When Cu2PbO2 (space group I41/amd) is calculated with PBEsol (remark: doubtful), the ε∞ (isotropic average) is 10.01 and the long-wavelength refractive index n∞ averaged over polarisation directions is 3.164.

When Ni2CoTiGe2 (space group P4mm) (on the lattice of TiPdNi2Ge2) is calculated with r2SCAN, the mean nearest-neighbour distance is 2.448 Å and the average distance from the Co site to its 13 nearest neighbors is 2.878 Å.